DFT results

With r²SCAN+rVV10, we obtain for C2H2 adsorbed on OH-terminated amorphous SiO2 (4.1 OH nm⁻²) (molecularly adsorbed at 0.69 per nm²) (remark: one small patch, and a learned potential made the glass; the surface is metastable, as it has a lower form; at best metastable, as a reacted form is lower in r2SCAN+rVV10; some Bader basins are ill defined) a net Bader charge of the adsorbate of 0.04 e.
With r²SCAN+rVV10//rev-vdW-DF2, we obtain for the reaction Ir(acac)(CO)2* → Ir(acac)(CO)* + CO* on Ir(111) precovered with 7.4 Si per nm² (1.61 nm² cell, acac: acetylacetonate) (remark: the same calculation in rev-vdW-DF2 missed its lab check on clean surfaces' barriers; only an estimate, as no saddle converged) a barrier height from the adsorbed reactant to the transition state of 0.67 eV, an apparent activation energy relative to the gas-phase reactant of -2.11 eV and a transition-state energy relative to that on the clean surface, both referenced to the gas phase of 1.10 eV.
With ωB97M-V without VV10//ωB97X-D3(BJ), we obtain for gaseous Si(vinyl)Cl (name: chloro(vinyl)silicon) (remark: not checked against measurements) an electronic contribution to the mean static polarizability of 10.7 Å^3.
Calculations on a free-standing (001) film of 4 cation layers cut from polar orthorhombic (Pca21) HfO2 (polar axis c, 1×2 cell, with 1 × (O²⁻ added on the positive face and O²⁻ taken off on the negative face) per 52 Å² cell, faces named by its polarization as cut) with r²SCAN+rVV10 (remark: not checked against measurements; the film left that phase as it relaxed, and what it became depends on the search) yield an ECN of cation layer 1 from the P+ surface of 4.7, an ECN of cation layer 2 from the P+ surface of 6.5, an ECN of cation layer 3 from the P+ surface of 6.5 and an ECN of cation layer 4 from the P+ surface of 4.9.
Calculations on the elementary step I2* → 2I* on the W(110) surface with harmonic transition-state theory on r²SCAN+rVV10//rev-vdW-DF2 (remark: the same calculation in rev-vdW-DF2 missed its lab check on barriers; no saddle, as the path falls straight to the products; a reactant or product has no intact minimum) yield a 300 °C reverse rate constant per site at unit coverages, log10(k/s⁻¹) of 7.3.
With PBE0-D3(BJ)//ωB97X-D3(BJ), we obtain for the post-reaction complex of the abstraction RuCl4 + H → RuCl3 + HCl in the gas phase (S = 1/2) (remark: not checked against measurements; a ground state's spin is unsure; spin-contaminated) a H(298 K) − ΣH(free reactants, 298 K) of -182.9 kJ/mol.
With ωB97X-D3(BJ), we obtain for the gas-phase protolysis Mo(CH2CHCH2)Cp(CO)2 + HI → Mo(CH2CHCH2)I(CO)2 + CpH an entropy change of the reaction at 298 K and 1 bar of 46.1 J/(mol K) and a ΔZPE of reaction of 7.1 kJ/mol.
With r²SCAN+rVV10, we obtain for hydroxylated monoclinic ZrO2(-111), with 4.5 bridging OH per nm², after replacing 3.0 OH per nm² by Br (A = 1.33 nm² per surface cell) a mean net atomic charge (Bader) of added Br with 2 Zr neighbors of -0.67 e and an average Br–Zr bond length of added Br bonded to 2 Zr of 2.887 angstrom.
Calculations on a Zn atom (bonded to 4 O; 4.00 Å from the defect) at an O vacancy holding two H (charge +2; as one H on metal and a hydroxyl; the missing O was bonded to 1 In and 3 Zn; nearest metals Zn at 1.9 Å, Zn at 2.2 Å, In at 2.3 Å, Zn at 2.8 Å and Zn at 3.1 Å) in amorphous In-Zn-O with In:Zn = 1:5 with r2SCAN (remark: such values missed their lab check; a learned potential made the glass) yield a nuclear quadrupole coupling constant C_Q of ⁶⁷Zn of 12.6 MHz and an electric field gradient asymmetry parameter of 0.78.
Calculations on Li on Ga's site next to a vacancy of O in beta-Ga2O3 in C2/m (in its lowest form at each charge) with r2SCAN (remark: not checked against measurements) yield a relaxation volume in charge state +2 with the Fermi level at the valence band maximum of 4.3 Å^3 and a relaxation volume in charge state +2 with the Fermi level at the conduction band minimum of 18.7 Å^3.
With rev-vdW-DF2, we obtain for an adlayer of CN on Al-terminated Al3Ta(110) (1.4 nm² cell) an electron work function at a surface coverage of 0.7 nm⁻² of 4.11 eV and an average Bader charge per adsorbate at a coverage of 0.7 nm⁻² of -1.87 e.
With r²SCAN+rVV10, we obtain for MeSH adsorbed on amorphous Al2O3 with 7.2 OH per nm² (coverage 0.90 per nm², intact) (remark: one small patch, and a learned potential made the glass; the surface is metastable, as it has a lower form) a net Bader charge of the adsorbate of 0.03 e and a change in vacuum level on adsorption of -0.48 eV.
Calculations on an isolated pair of neutral Ne and Mn atoms (lowest electronic state found, classical scattering by the repulsive part of the potential, by centre-of-mass energy) with scalar-relativistic r²SCAN (remark: not checked against measurements) yield a σMT(E = 100 eV) of 2.58 Å², a σMT(E = 300 eV) of 1.38 Å², a σMT(E = 1000 eV) of 0.657 Å² and a σMT(E = 3000 eV) of 0.296 Å².
With r2SCAN, we obtain for v(O)-N(O) in HZO in Pc, no. 7 (polar o-phase, Hf/Zr on alternating (001) planes, q = -1, first O site: 2 × Hf at 2.12–2.24 Å, 2 × Zr at 2.15–2.26 Å, second O site: 2 × Hf at 2.13–2.25 Å, 2 × Zr at 2.13–2.26 Å) (remark: such values missed their lab check, which had only other elements) an initial-state chemical shift of the zirconium 3d binding energy for one atom 3.0 Å from the centre of the defect, referenced to the perfect lattice of -0.68 eV, a Zr 3d BE(defective) − BE(pristine), initial state only, 2-atom mean for the lower-valued of 2 kinds of site at 3.1 Å from the defect centre of -0.46 eV and an initial-state Zr 3d core-level shift (CLS, binding-energy scale) from pristine bulk for one atom in the shell 3.1 Å from the defect center, higher in value of the shell's 2 site classes of -0.31 eV.
With HISS, we obtain for interstitial H in non-crystalline In-Ga oxide of metal ratio In:Ga = 3:1 (averaged over sites) (remark: a learned potential made the glass; not checked against measurements) a lowest single-hop barrier, charge +1, proton hopping to another O of 0.65 eV.
With harmonic transition-state theory on rev-vdW-DF2, we obtain for the reaction dmap* + N2H4* → Hdmap* + NH2NH* on Cu(111) (Hdmap: 1-dimethylamino-2-propanol, dmap: 1-dimethylamino-2-propoxide) (remark: this method missed its lab check on barriers) a base-10 logarithm of the per-site forward rate constant in s⁻¹ at 200 °C and unit coverages of 6.7, a base-10 logarithm of the per-site forward rate constant in s⁻¹ at 300 °C and unit coverages of 7.6, a base-10 logarithm of the per-site forward rate constant in s⁻¹ at 400 °C and unit coverages of 8.3 and a 300 °C reverse rate constant per site at unit coverages, log10(k/s⁻¹) of 10.9.
With DD-r²SCAN, we obtain for v(O)-v(O) in zincite (zinc(II) oxide) (global-minimum configuration found for each charge state) (remark: the pair may not be bound; not checked against measurements) a minimum principal component of the elastic dipole tensor for q = 0 (positive = expansive) of -16.3 eV, an intermediate eigenvalue of the elastic dipole tensor in charge state 0 (positive for lattice expansion) of -16.0 eV and a highest principal component of the elastic dipole tensor, P_max (charge state 0, positive for expansion of the host) of -14.1 eV.
With HSE06, we obtain for (Y, Ta)-codoped t-ZrO2 (P42/nmc) with dopants on 3.12% and 3.12% of cation sites, respectively (unstressed, disorder represented by a single Zr30YTaO64 quasirandom cell) (remark: not checked against measurements) a shortest pseudocubic lattice parameter of 5.078 angstrom, an intermediate-length cell edge in the pseudocubic setting of 5.082 angstrom and a maximum pseudocubic lattice parameter of 5.210 angstrom.
Calculations on hydrolysis of the Si–O bond in the SiO2 cluster model Si(OH)2F-OSi(OH)3 by H2O in aqueous solution (in neat water with 3 additional explicit waters, associative route) with LC-ωPBE-D3(BJ)/SMD//B3LYP-D4 (remark: this method missed its lab check) yield a Gibbs energy change ΔG for forming the prereaction complex from the separated reactants at 25 °C of 3.8 kJ/mol, a first transition-state free energy referenced to the reactants at infinite separation (silicon–oxygen bond formation, 25 °C) of 37.5 kJ/mol, a Gibbs free energy at 25 °C of adduct intermediate Int1 referenced to the infinitely separated reactants of 28.8 kJ/mol, a Gibbs free energy of the second intermediate (adduct) relative to the separated reactants at 25 °C of 48.1 kJ/mol, a relative free energy ΔG of the adduct INT3 at 25 °C with the separated reactants as reference of 48.9 kJ/mol and a G(TS4) − G(separated reactants) for Si-O cleavage at 25 °C of 53.0 kJ/mol.
With harmonic transition-state theory on RPBE//rev-vdW-DF2, we obtain for the dissociation of Mo(NH)F4* into MoF4* and NH* on Mo/N-terminated β-Mo2N(001) a log10(k1/s⁻¹), forward step, T = 200 °C of -4.1, a log10(k1/s⁻¹), forward step, T = 300 °C of -1.0, a log10(k1/s⁻¹), forward step, T = 400 °C of 1.1 and a 300 °C reverse rate constant per site at unit coverages, log10(k/s⁻¹) of -0.2.
Calculations on hydrogen interstitial in low-density a-InGaZnO4 with a density of 5.24 g cm⁻³ (sample #7, 168 atoms) with HSE06 (relaxed in HSE06) + transition-state theory with r²SCAN prefactors (remark: a learned potential made the glass; the activation energy is too high, to judge by measurements) yield a log10 of the defect diffusion coefficient in cm²/s at 100 °C, with the Fermi level at the CBM and trapping at charge -1 of -17.1, a log10 of the defect diffusion coefficient in cm²/s at 200 °C, with the Fermi level at the CBM and trapping at charge -1 of -13.8, a log10 of the defect diffusion coefficient in cm²/s at 300 °C, with the Fermi level at the CBM and trapping at charge -1 of -11.8 and a log10 of the defect diffusion coefficient in cm²/s at 400 °C, with the Fermi level at the CBM and trapping at charge -1 of -10.4.
With r²SCAN on HSE06 geometries, we obtain for a Ni(i) center in 4H-silicon carbide (4H polytype, charge +1, spin 1/2, about Cs symmetry, nucleus: C with 4 Si at 1.88 to 1.89 Å, 4.74 Å from the atom with the most spin, mean of 2 alike) (remark: in a test radical the isotropic part was over 25% off the all-electron value) a carbon-13 contact hyperfine coupling of 5.77 MHz and a dipolar part of the ¹³C hyperfine interaction, (A∥ − A_iso)/2 of 3.20 MHz.
Calculations on the gas-phase ion-pair formation e⁻ + BMe2(O2CH) → BMe2⁺ + O2CH⁻ + e⁻ with ωB97M-V//ωB97X-D3(BJ) (remark: not checked against measurements) yield a thermochemical onset at 0 K of 8.16 eV.
With LDA on r²SCAN+rVV10 geometries, we obtain for a shorted FeCAP made of (111)-oriented Pca21 Hf0.5Zr0.5O2 and Ru(0001) electrodes (6 cation planes thick, ordered alloy, hcp Ru strained to fit the film, abrupt single-domain model, polarization counted from cubic fluorite, with Al in place of all the outermost cations and 1/2 O removed for each outermost cation at its top interface, polarized away from the top interface) (remark: not checked against measurements) an electron barrier shift ΔΦe at the upper interface (nonstoichiometric minus stoichiometric) of 0.10 eV.
With optB88-vdW//rev-vdW-DF2, we obtain for the reaction Ru(C6H6)(tmm)* → Ru(tmm)* + C6H6* on Ru(0001) (tmm: trimethylenemethane) (remark: the same calculation in rev-vdW-DF2 missed its lab check; the path may rise further; only an estimate, as no saddle converged) a barrier height from the adsorbed reactant to the transition state of 1.16 eV and an apparent activation energy relative to the gas-phase reactant of -0.48 eV.
With ωB97M-V/SMD//B3LYP-D4 with no outer waters, we obtain for the aqueous conversion of [In(C5H7O2)(OH)(H2O)3]⁺ (octahedral, singlet, ligand bound by 2 carbonyl O) to [In(C5H7O2)(OH)(H2O)2]⁺ (trigonal bipyramidal, singlet, ligand bound by 2 carbonyl O) (balanced by liquid water; ligand, in any protonation state: acetylacetonate) (remark: not checked against measurements) a standard Gibbs energy difference (products − reactants) at 25 °C of 17.5 kJ/mol.
With PBEsol on rescaled r²SCAN geometries, we obtain for a single N atom inserted into amorphous TaN (in one cell, at the most stable site, with nearby atoms Ta 2.14, Ta 2.18, Ta 2.18, Ta 2.21, Ta 2.22, Ta 2.39 Å away, without zero-point energy) (remark: not checked against measurements; a learned potential made the glass) a solution energy Es per dissolved atom at the energetically preferred site, from N2 gas of -1.86 eV.
Calculations on polar orthorhombic (Pca21) HfO2 with Ce on 6.25% of the cation sites ((111) film at +3% biaxial strain, one quasi-random Hf30Ce2O64 cell) with HSE06 on r²SCAN+rVV10 geometries (remark: not checked against measurements) yield a calculated bandgap (counting any defect levels) of 3.89 eV.
With LAK, we obtain for CsCl-type RhBe (r2SCAN lattice parameters and atomic positions) a ⟨vF⟩ of 8.89 ×10⁵ m/s.
With binary-encounter-Bethe (BEB) theory on Hartree-Fock orbitals with an ωB97M-V threshold, we obtain for gaseous ScCl2(NHMe) (name: dichloro(methylamido)scandium) (remark: not checked against measurements; Hartree-Fock's electronic state may differ from DFT's) a maximum total electron-impact ionization cross section of 14.5 Å² and an electron energy at the ionization cross section maximum of 72 eV.
With HSE06 on r²SCAN+rVV10 geometries, we obtain for B1-phase Ga0.75Sc0.25N with Gd occupying 8.33% of cation sites (unstressed, disorder represented by a single Ga32Sc12Gd4N48 quasirandom cell) (remark: the same calculation in r2SCAN+rVV10 missed its lab check) a total energy difference with respect to the wurtzite phase of 474.6 meV per formula unit.
Calculations on the gas-phase dissociative ionization e⁻ + ZnH(SMe) → ZnH + SMe⁺ + 2 e⁻ with CCSD(T)//ωB97X-D3(BJ) (remark: not checked against measurements) yield a thermochemical onset at 0 K of 12.68 eV.